DFT results

| compound | case | method | remark | IR intensity per cell from the dynamic dipole normal to the surface [km/mol] |
|---|---|---|---|---|
| alpha-cristobalite SiO2 (101) surface carrying 4.9 × 10¹⁴ single silanols/cm² | band of the O-H stretch of OH bonded to Si (one mode per cell) at the reacting site before the step O-SiMe3* + AlMe3 → O-AlMe2* + SiMe4 (earlier: SiMe3(NMe2) binds at O-H and loses NMe2 as HNMe2), 1.6 nm² surface cell | r2SCAN+rVV10 | not checked against measurements | 31 |